Relaxed structures from a DFT study of Ge on Si's site at the C core of the Frank partial of vacancy type in SiC (P63mc)

They can include metastable forms and reference structures, such as a clean host or a free molecule. Learned potentials proposed many of the starting structures, and made any amorphous part.

The host after the guest has left (360 C and 360 Si atoms), relaxed in r2SCAN:
720
Lattice="15.9459 -19.0004 0.0069 16.0182 19.0004 0.1043 0 0 12.3107" pbc="T T T"
C 15.898 -14.164 0.018
Si 17.694 -13.537 0.043
Si 15.938 -10.964 0.032
C 15.942 -9.072 0.037
Si 12.586 -3.365 0.049
Si 3.465 0.325 0.024
C 3.546 2.272 0.038
C 17.712 -11.621 0.05
Si 21.258 -10.864 0.073
C 21.257 -8.981 0.068
Si 19.477 -8.423 0.059
Si 24.803 -8.038 0.073
C 19.491 -6.538 0.068
Si 15.997 -5.933 0.051
Si 21.245 -5.859 0.075
C 16.054 -4.063 0.073
C 21.264 -3.995 0.089
Si 17.813 -3.437 0.09
C 17.891 -1.564 0.122
C 12.738 -1.536 0.108
Si 11.035 -0.915 0.117
Si 16.153 -0.939 0.115
Si 21.366 -0.911 0.139
C 11.033 0.882 0.147
C 16.125 0.926 0.142
Si 14.388 1.541 0.131
C 8.954 2.834 0.113
Si 5.344 3.019 0.082
C 14.284 3.401 0.117
C 19.483 3.423 0.136
Si 10.718 3.729 0.114
Si 21.239 3.991 0.138
Si 16.024 4.054 0.121
C 5.346 4.942 0.071
C 10.675 5.59 0.1
Si 7.102 5.763 0.088
C 16.003 5.928 0.107
C 21.267 5.851 0.104
Si 12.449 6.367 0.101
Si 17.765 6.574 0.106
C 7.122 7.665 0.078
C 12.465 8.246 0.09
C 17.767 8.468 0.09
Si 10.659 8.678 0.085
Si 15.991 9.081 0.088
C 10.666 10.56 0.071
Si 9.221 0.98 0.19
Si 19.536 1.553 0.195
C 21.271 0.917 0.286
C 8.054 -3.385 1.345
Si 8.008 -5.264 1.436
Si 6.109 0.45 1.368
C 25.254 0.463 1.358
C 16.755 -16.74 1.546
C 13.222 -14.039 1.531
C 9.727 -11.11 1.522
Si 13.284 -10.83 1.548
C 7.949 -8.405 1.495
Si 11.526 -8.169 1.529
C 11.549 -6.294 1.527
C 6.188 -5.673 1.487
Si 9.862 -3.075 1.534
C 2.638 -2.885 1.486
Si 4.476 -2.272 1.483
Si 24.233 -1.103 1.543
Si 0.751 0.334 1.523
Si 27.175 0.53 1.505
C 18.597 -14.174 1.587
Si 15.018 -13.484 1.554
Si 20.378 -13.469 1.616
C 15.039 -11.568 1.566
C 20.391 -11.554 1.611
Si 18.599 -10.976 1.593
C 18.601 -9.082 1.594
C 13.276 -8.942 1.552
C 23.929 -8.743 1.612
Si 16.834 -8.452 1.581
Si 22.124 -8.295 1.609
C 16.858 -6.565 1.591
C 22.127 -6.43 1.613
Si 13.362 -5.85 1.564
Si 18.621 -5.932 1.607
Si 23.874 -5.707 1.606
C 18.662 -4.061 1.626
C 13.433 -4.002 1.588
C 23.852 -3.888 1.601
Si 15.21 -3.427 1.613
Si 20.409 -3.401 1.634
Si 25.504 -2.976 1.6
C 29.11 -2.934 1.588
C 15.308 -1.561 1.649
Si 13.584 -0.933 1.647
C 4.374 -0.326 1.567
C 30.868 -0.303 1.596
C 6.277 2.418 1.634
C 27.352 2.519 1.589
Si 2.63 2.904 1.573
Si 29.172 3.027 1.615
Si 8.004 3.312 1.648
Si 23.867 3.798 1.582
C 8.016 5.219 1.631
C 23.924 5.642 1.594
C 13.362 5.831 1.642
C 18.633 5.933 1.648
Si 25.745 5.996 1.614
Si 9.766 6.092 1.637
Si 15.119 6.534 1.643
Si 20.409 6.511 1.64
C 9.795 7.976 1.626
Si 7.981 8.38 1.617
C 15.121 8.421 1.63
C 20.415 8.393 1.622
Si 23.99 8.712 1.609
Si 13.328 8.938 1.626
Si 18.656 9.085 1.625
C 13.322 10.838 1.612
C 18.649 10.986 1.613
Si 11.515 11.297 1.608
Si 22.211 11.416 1.607
Si 16.866 11.64 1.612
C 11.502 13.212 1.598
C 16.853 13.563 1.601
Si 13.223 14.087 1.594
Si 18.655 14.19 1.599
Si 14.97 16.757 1.59
C 20.501 -1.541 1.671
C 10.022 -1.237 1.664
Si 18.744 -0.936 1.668
C 13.567 0.912 1.668
C 18.694 0.928 1.721
Si 11.825 1.485 1.677
Si 16.957 1.561 1.686
C 11.663 3.301 1.654
C 16.887 3.437 1.663
C 22.082 3.36 1.682
Si 13.399 3.98 1.654
Si 18.633 4.057 1.67
C 8.788 -0.206 1.752
Si 22.162 1.516 1.865
C 7.429 -0.724 2.007
Si 7.236 -2.488 2.815
Si 24.471 1.275 2.841
Si 8.86 -7.878 3.031
C 8.866 -5.996 2.994
Si 5.345 -4.924 3.025
C 5.382 -2.962 3.001
C 14.022 -16.69 3.051
Si 15.85 -16.088 3.081
C 15.898 -14.164 3.096
Si 17.693 -13.537 3.121
Si 12.372 -13.302 3.069
C 17.711 -11.621 3.128
C 12.381 -11.392 3.083
Si 15.938 -10.964 3.11
Si 10.636 -10.584 3.064
C 15.942 -9.072 3.114
C 21.257 -8.981 3.146
C 10.611 -8.7 3.063
Si 14.187 -8.374 3.097
Si 19.477 -8.423 3.137
C 14.216 -6.5 3.105
C 19.491 -6.538 3.145
C 24.807 -6.168 3.145
Si 15.997 -5.933 3.129
Si 10.69 -5.611 3.06
Si 26.528 -5.269 3.143
C 10.76 -3.752 3.077
Si 12.587 -3.365 3.125
Si 23 -3.313 3.138
C 26.497 -3.34 3.138
Si 28.158 -2.335 3.121
C 23.162 -1.417 3.112
C 1.68 -0.307 3.066
C 28.046 -0.272 3.07
Si 3.515 0.334 3.106
Si 29.938 0.357 3.124
C 3.551 2.271 3.117
C 24.686 3.091 3.103
Si 26.532 3.321 3.133
Si 23.066 6.325 3.143
C 23.072 8.196 3.147
C 10.666 10.56 3.149
C 21.31 10.848 3.148
Si 14.18 11.552 3.149
Si 19.55 11.6 3.15
C 14.154 13.494 3.136
C 19.551 13.526 3.139
Si 15.938 14.193 3.138
C 15.905 16.123 3.13
Si 17.731 16.765 3.137
Si 21.259 -10.863 3.151
Si 24.803 -8.038 3.15
Si 21.245 -5.859 3.153
C 16.054 -4.063 3.151
C 21.264 -3.995 3.167
Si 17.813 -3.437 3.167
C 17.891 -1.564 3.201
C 12.741 -1.536 3.181
Si 11.04 -0.911 3.186
Si 16.152 -0.939 3.193
Si 21.366 -0.911 3.217
C 11.046 0.887 3.219
C 16.124 0.927 3.22
Si 14.386 1.541 3.209
C 8.958 2.84 3.192
Si 5.352 2.984 3.161
C 14.283 3.401 3.195
C 19.483 3.423 3.214
Si 10.719 3.731 3.191
Si 21.239 3.991 3.215
Si 16.024 4.054 3.199
C 5.348 4.928 3.154
C 26.592 5.241 3.153
C 10.676 5.59 3.178
Si 7.1 5.759 3.166
C 16.003 5.928 3.184
C 21.267 5.851 3.181
Si 12.45 6.367 3.179
Si 17.765 6.574 3.183
C 7.122 7.664 3.156
C 12.466 8.246 3.167
C 17.767 8.468 3.167
Si 10.659 8.678 3.162
Si 21.321 8.958 3.157
Si 15.991 9.081 3.166
C 15.979 10.984 3.153
Si 9.237 0.993 3.264
Si 19.536 1.553 3.272
C 21.271 0.918 3.363
C 8.062 -3.405 4.412
C 25.254 0.463 4.436
Si 8.01 -5.271 4.512
C 16.754 -16.74 4.622
C 13.222 -14.039 4.609
Si 15.019 -13.484 4.632
C 15.039 -11.568 4.644
C 9.727 -11.11 4.6
Si 13.284 -10.83 4.626
C 13.276 -8.942 4.63
C 7.95 -8.404 4.573
Si 11.525 -8.169 4.607
C 11.548 -6.293 4.606
Si 13.361 -5.85 4.642
C 6.188 -5.675 4.564
Si 9.867 -3.079 4.607
C 2.642 -2.88 4.566
Si 4.483 -2.27 4.558
Si 24.233 -1.103 4.62
Si 0.747 0.334 4.592
Si 27.176 0.53 4.583
Si 2.629 2.905 4.647
C 18.596 -14.174 4.664
Si 20.376 -13.467 4.687
C 20.39 -11.552 4.687
Si 18.598 -10.975 4.671
C 18.601 -9.081 4.672
C 23.929 -8.743 4.69
Si 16.834 -8.452 4.658
Si 22.124 -8.295 4.687
C 16.858 -6.565 4.668
C 22.127 -6.43 4.691
Si 18.621 -5.932 4.685
Si 23.874 -5.707 4.684
C 18.662 -4.061 4.703
C 13.432 -4.002 4.666
C 23.851 -3.888 4.679
Si 15.209 -3.427 4.691
Si 20.409 -3.401 4.711
Si 25.504 -2.976 4.678
C 29.11 -2.934 4.665
C 15.305 -1.561 4.727
C 20.502 -1.541 4.748
C 10.047 -1.241 4.734
Si 13.58 -0.933 4.726
Si 18.744 -0.936 4.745
C 4.418 -0.316 4.653
C 30.865 -0.303 4.671
C 13.565 0.912 4.749
C 6.289 2.401 4.708
C 27.353 2.519 4.667
Si 29.172 3.027 4.693
Si 8.01 3.313 4.725
C 11.662 3.3 4.733
C 16.887 3.437 4.741
Si 23.867 3.798 4.66
Si 13.399 3.979 4.732
Si 18.634 4.057 4.748
C 8.016 5.219 4.71
C 23.924 5.642 4.672
C 13.362 5.831 4.72
C 18.633 5.933 4.726
Si 25.745 5.996 4.692
Si 9.766 6.092 4.714
Si 15.119 6.534 4.721
Si 20.409 6.511 4.717
C 9.795 7.976 4.703
Si 7.981 8.38 4.694
C 15.121 8.42 4.707
C 20.415 8.393 4.7
Si 23.991 8.712 4.686
Si 13.328 8.938 4.704
Si 18.656 9.085 4.703
C 13.322 10.838 4.69
C 18.65 10.986 4.691
Si 11.515 11.297 4.686
Si 22.21 11.415 4.684
Si 16.866 11.641 4.689
C 11.501 13.212 4.676
C 16.854 13.564 4.678
Si 13.223 14.087 4.672
Si 18.657 14.192 4.677
Si 14.969 16.757 4.667
C 8.834 -0.21 4.787
C 18.694 0.929 4.798
Si 11.822 1.483 4.757
Si 16.957 1.561 4.763
C 22.082 3.36 4.76
C 7.49 -0.748 4.947
Si 22.161 1.516 4.943
Si 6.109 0.478 5.106
Si 7.253 -2.541 5.878
Si 24.471 1.275 5.919
C 14.022 -16.69 6.129
Si 12.372 -13.302 6.147
Si 10.636 -10.584 6.142
C 10.611 -8.7 6.141
Si 8.859 -7.878 6.11
C 8.865 -5.995 6.074
Si 10.689 -5.609 6.139
Si 5.344 -4.929 6.102
C 5.388 -2.963 6.075
C 1.656 -0.311 6.137
C 28.047 -0.272 6.149
Si 15.851 -16.088 6.158
C 15.898 -14.164 6.174
Si 17.694 -13.537 6.199
C 17.712 -11.621 6.205
C 12.381 -11.392 6.16
Si 15.938 -10.964 6.188
Si 21.258 -10.864 6.228
C 15.942 -9.072 6.192
C 21.257 -8.981 6.223
Si 14.187 -8.375 6.174
Si 19.477 -8.423 6.215
Si 24.803 -8.038 6.228
C 14.216 -6.5 6.182
C 19.491 -6.538 6.223
C 24.807 -6.168 6.223
Si 15.997 -5.933 6.207
Si 21.245 -5.859 6.231
Si 26.528 -5.269 6.221
C 16.054 -4.063 6.228
C 21.264 -3.995 6.244
C 10.758 -3.751 6.157
Si 12.586 -3.365 6.204
Si 17.813 -3.437 6.245
Si 23 -3.313 6.216
C 26.497 -3.34 6.215
Si 28.159 -2.334 6.199
C 23.162 -1.417 6.189
Si 3.465 0.325 6.18
Si 29.94 0.357 6.202
C 3.546 2.272 6.193
Si 5.344 3.019 6.237
C 24.686 3.092 6.18
Si 26.532 3.321 6.211
C 5.346 4.942 6.227
C 26.592 5.241 6.231
Si 7.102 5.763 6.243
Si 23.066 6.325 6.22
C 7.122 7.665 6.234
C 12.465 8.246 6.245
C 23.072 8.196 6.224
C 17.767 8.468 6.245
Si 10.659 8.678 6.24
Si 21.321 8.958 6.235
Si 15.991 9.081 6.243
C 10.666 10.56 6.226
C 21.311 10.848 6.226
C 15.979 10.985 6.23
Si 14.179 11.552 6.226
Si 19.55 11.6 6.227
C 14.154 13.494 6.213
C 19.55 13.525 6.216
Si 15.937 14.192 6.215
C 15.902 16.121 6.207
Si 17.726 16.76 6.214
C 17.891 -1.564 6.278
C 12.738 -1.536 6.263
Si 11.035 -0.915 6.272
Si 16.153 -0.939 6.27
Si 21.366 -0.911 6.295
C 11.033 0.882 6.302
C 16.125 0.927 6.297
Si 9.221 0.98 6.345
Si 14.388 1.541 6.286
C 8.954 2.834 6.269
C 14.284 3.401 6.273
C 19.483 3.423 6.292
Si 10.718 3.729 6.269
Si 21.239 3.991 6.293
Si 16.024 4.054 6.276
C 10.675 5.59 6.256
C 16.003 5.928 6.262
C 21.267 5.851 6.259
Si 12.449 6.367 6.257
Si 17.765 6.574 6.261
C 21.271 0.918 6.441
Si 19.536 1.553 6.35
C 8.054 -3.385 7.501
Si 6.109 0.45 7.524
C 25.254 0.463 7.513
C 6.188 -5.673 7.642
Si 8.008 -5.263 7.591
C 2.638 -2.885 7.642
Si 4.476 -2.272 7.639
C 16.755 -16.74 7.701
C 18.597 -14.174 7.742
C 13.222 -14.039 7.687
Si 15.018 -13.484 7.709
C 15.039 -11.568 7.722
C 9.727 -11.11 7.678
Si 18.599 -10.976 7.749
Si 13.284 -10.83 7.704
C 18.601 -9.082 7.749
C 13.276 -8.942 7.708
Si 16.834 -8.452 7.736
C 7.949 -8.405 7.651
Si 11.526 -8.169 7.684
C 16.858 -6.565 7.746
C 11.549 -6.294 7.683
Si 13.362 -5.85 7.719
C 13.433 -4.002 7.744
Si 9.862 -3.075 7.689
C 29.11 -2.934 7.743
Si 24.233 -1.103 7.698
C 4.374 -0.326 7.722
Si 0.751 0.334 7.678
Si 27.175 0.53 7.66
C 27.352 2.519 7.744
Si 2.63 2.904 7.729
Si 23.867 3.798 7.737
C 23.924 5.642 7.75
Si 13.223 14.087 7.75
Si 14.97 16.757 7.746
Si 20.378 -13.469 7.772
C 20.391 -11.554 7.766
C 23.929 -8.743 7.768
Si 22.124 -8.295 7.764
C 22.127 -6.43 7.768
Si 18.621 -5.932 7.762
Si 23.874 -5.707 7.762
C 18.662 -4.061 7.781
C 23.852 -3.888 7.757
Si 15.21 -3.427 7.768
Si 20.409 -3.401 7.789
Si 25.504 -2.976 7.755
C 15.308 -1.561 7.804
C 20.501 -1.541 7.826
C 10.022 -1.237 7.819
Si 13.584 -0.933 7.802
Si 18.744 -0.936 7.823
C 30.868 -0.303 7.752
C 13.567 0.912 7.823
Si 11.825 1.485 7.832
Si 16.957 1.561 7.841
C 6.277 2.418 7.789
Si 29.172 3.027 7.771
Si 8.004 3.312 7.803
C 11.663 3.301 7.81
C 16.887 3.437 7.819
C 22.082 3.36 7.837
Si 13.399 3.98 7.809
Si 18.633 4.057 7.826
C 8.016 5.219 7.787
C 13.362 5.831 7.798
C 18.633 5.933 7.803
Si 25.745 5.996 7.769
Si 9.766 6.092 7.792
Si 15.119 6.534 7.798
Si 20.409 6.511 7.795
C 9.795 7.976 7.781
Si 7.981 8.38 7.772
C 15.121 8.421 7.785
C 20.415 8.393 7.778
Si 23.99 8.712 7.764
Si 13.328 8.938 7.782
Si 18.656 9.085 7.781
C 13.322 10.838 7.768
C 18.649 10.986 7.769
Si 11.515 11.297 7.763
Si 22.211 11.416 7.762
Si 16.866 11.64 7.767
C 11.502 13.212 7.754
C 16.853 13.563 7.756
Si 18.655 14.19 7.754
C 8.788 -0.206 7.907
C 18.694 0.928 7.876
Si 22.161 1.516 8.02
C 7.43 -0.724 8.164
Si 7.236 -2.488 8.971
Si 24.471 1.275 8.997
C 8.866 -5.996 9.149
C 14.022 -16.69 9.207
Si 15.85 -16.088 9.236
Si 12.372 -13.302 9.225
C 12.381 -11.392 9.238
Si 10.636 -10.584 9.219
C 10.611 -8.7 9.219
Si 8.86 -7.878 9.186
Si 10.69 -5.61 9.216
Si 5.345 -4.924 9.18
C 10.76 -3.752 9.232
C 5.382 -2.962 9.156
C 1.68 -0.307 9.221
C 28.046 -0.272 9.226
C 15.898 -14.164 9.251
Si 17.693 -13.537 9.276
C 17.711 -11.621 9.283
Si 15.938 -10.964 9.265
Si 21.259 -10.863 9.306
C 15.942 -9.072 9.27
C 21.257 -8.981 9.301
Si 14.187 -8.374 9.252
Si 19.477 -8.423 9.292
Si 24.803 -8.038 9.306
C 14.216 -6.5 9.26
C 19.491 -6.538 9.301
C 24.807 -6.168 9.3
Si 15.997 -5.933 9.284
Si 21.245 -5.859 9.308
Si 26.528 -5.269 9.299
C 16.054 -4.063 9.306
C 21.264 -3.995 9.322
Si 12.587 -3.365 9.28
Si 17.813 -3.437 9.323
Si 23 -3.313 9.294
C 26.497 -3.34 9.293
Si 28.158 -2.335 9.276
C 12.741 -1.537 9.336
C 23.162 -1.417 9.267
Si 11.04 -0.911 9.342
Si 16.152 -0.939 9.348
Si 3.515 0.334 9.262
Si 29.938 0.357 9.279
C 3.551 2.271 9.273
C 8.958 2.84 9.347
Si 5.352 2.984 9.317
C 24.686 3.091 9.258
Si 26.532 3.321 9.288
Si 10.718 3.731 9.347
C 5.348 4.928 9.309
C 26.592 5.241 9.308
C 10.676 5.591 9.333
Si 7.1 5.759 9.321
C 16.003 5.928 9.34
C 21.267 5.851 9.337
Si 23.066 6.325 9.298
Si 12.45 6.367 9.334
Si 17.765 6.574 9.339
C 7.122 7.664 9.312
C 12.466 8.246 9.323
C 23.072 8.196 9.302
C 17.767 8.468 9.323
Si 10.659 8.678 9.318
Si 21.321 8.958 9.313
Si 15.991 9.081 9.321
C 10.666 10.56 9.304
C 21.31 10.848 9.303
C 15.979 10.984 9.308
Si 14.18 11.552 9.304
Si 19.55 11.601 9.305
C 14.154 13.494 9.291
C 19.551 13.526 9.294
Si 15.938 14.193 9.293
C 15.905 16.123 9.286
Si 17.731 16.765 9.293
C 17.891 -1.564 9.356
Si 21.366 -0.911 9.372
C 11.046 0.887 9.374
C 16.124 0.927 9.375
Si 9.237 0.993 9.42
Si 14.386 1.541 9.364
Si 19.536 1.553 9.428
C 14.283 3.401 9.351
C 19.483 3.423 9.369
Si 21.239 3.991 9.371
Si 16.024 4.054 9.354
C 21.271 0.918 9.519
C 8.062 -3.405 10.567
C 25.254 0.463 10.591
C 7.95 -8.404 10.728
C 6.188 -5.675 10.719
Si 8.01 -5.271 10.667
C 2.642 -2.88 10.722
Si 4.482 -2.27 10.714
Si 0.746 0.334 10.748
Si 27.176 0.53 10.738
C 16.754 -16.74 10.778
C 18.596 -14.174 10.819
C 13.222 -14.039 10.764
Si 15.019 -13.484 10.787
Si 20.376 -13.467 10.842
C 15.039 -11.568 10.799
C 20.39 -11.552 10.842
C 9.727 -11.11 10.755
Si 18.598 -10.975 10.826
Si 13.284 -10.83 10.781
C 18.601 -9.081 10.827
C 13.276 -8.942 10.785
C 23.929 -8.743 10.845
Si 16.834 -8.452 10.814
Si 22.124 -8.295 10.842
Si 11.525 -8.169 10.762
C 16.858 -6.565 10.824
C 22.127 -6.43 10.846
C 11.548 -6.293 10.761
Si 13.361 -5.85 10.797
Si 18.621 -5.932 10.84
Si 23.874 -5.707 10.839
C 13.432 -4.002 10.822
C 23.852 -3.888 10.834
Si 15.209 -3.427 10.846
Si 9.867 -3.079 10.762
Si 25.504 -2.976 10.833
C 29.11 -2.934 10.82
Si 24.233 -1.103 10.776
C 4.417 -0.316 10.808
C 30.865 -0.303 10.826
C 27.353 2.519 10.822
Si 2.629 2.905 10.803
Si 29.172 3.027 10.849
Si 23.867 3.798 10.815
C 23.924 5.642 10.827
Si 25.745 5.996 10.847
Si 7.981 8.38 10.849
Si 23.99 8.712 10.842
C 13.322 10.838 10.845
C 18.65 10.986 10.846
Si 11.515 11.297 10.841
Si 22.21 11.415 10.839
Si 16.866 11.641 10.845
C 11.501 13.212 10.831
C 16.854 13.564 10.834
Si 13.223 14.087 10.827
Si 18.657 14.192 10.832
Si 14.969 16.757 10.822
C 18.662 -4.061 10.858
Si 20.409 -3.401 10.867
C 15.305 -1.561 10.882
C 20.502 -1.541 10.904
C 10.047 -1.241 10.889
Si 13.58 -0.933 10.881
Si 18.744 -0.936 10.901
C 8.834 -0.209 10.942
C 13.565 0.912 10.904
Si 11.822 1.483 10.912
Si 16.957 1.561 10.919
C 6.289 2.401 10.863
Si 8.01 3.313 10.88
C 11.662 3.3 10.889
C 16.887 3.437 10.896
C 22.082 3.36 10.915
Si 13.399 3.979 10.888
Si 18.634 4.057 10.903
C 8.016 5.219 10.865
C 13.362 5.831 10.875
C 18.633 5.933 10.881
Si 9.766 6.092 10.869
Si 15.119 6.534 10.876
Si 20.409 6.511 10.873
C 9.795 7.976 10.858
C 15.121 8.42 10.863
C 20.415 8.393 10.855
Si 13.328 8.938 10.859
Si 18.656 9.085 10.858
C 18.694 0.929 10.954
C 7.489 -0.747 11.1
Si 22.161 1.516 11.098
Si 6.109 0.478 11.261
Si 7.253 -2.54 12.034
Si 24.471 1.275 12.074
C 8.865 -5.995 12.23
C 5.388 -2.963 12.231
C 14.022 -16.69 12.284
Si 15.851 -16.089 12.314
Si 12.372 -13.302 12.302
C 12.381 -11.392 12.316
Si 10.636 -10.584 12.297
C 10.611 -8.7 12.296
Si 14.187 -8.375 12.33
Si 8.86 -7.878 12.266
C 14.216 -6.5 12.338
Si 10.689 -5.61 12.295
Si 5.345 -4.929 12.257
C 10.758 -3.751 12.312
C 23.162 -1.417 12.345
C 1.656 -0.311 12.292
C 28.047 -0.272 12.304
C 24.686 3.092 12.336
C 24.807 -6.168 12.378
Si 26.528 -5.269 12.376
Si 23 -3.313 12.371
C 26.497 -3.34 12.371
Si 28.159 -2.334 12.354
Si 29.94 0.357 12.357
Si 26.532 3.321 12.366
C 26.592 5.241 12.386
Si 23.066 6.325 12.376
C 23.072 8.196 12.379
Si 21.321 8.958 12.391
C 21.311 10.848 12.381
C 15.979 10.985 12.386
Si 14.179 11.552 12.382
Si 19.55 11.6 12.383
C 14.154 13.494 12.369
C 19.55 13.525 12.372
Si 15.937 14.192 12.371
C 15.902 16.121 12.363
Si 17.726 16.761 12.37
